Al1 Ga1 Ge2 Nb5 Ta3 (space group P1, no. 1) by vdW-DF2 => atomic volume 18.1 Å³/atom
Cl4 Fr2 Sn1 (space group I4/mmm, no. 139) by BLYP+SOC => atomic volume 43.4 Å³/atom